Simulation summary

compound & symmetry & method & mean atomic volume [A^3/atom] \\
\hline
Hf2Sb & Fmmm & HSE03 & 21.9 \\
Ga$_{5}$InP$_{6}$ & No. 146 & r2SCAN & 21.1 \\